First-principles data

When HgMgSeTe [Pmm2] is calculated with PET-OMat-S (machine-learned potential), the lowest ω_opt(Γ) (< 0 if imaginary) is 28.12 cm-1.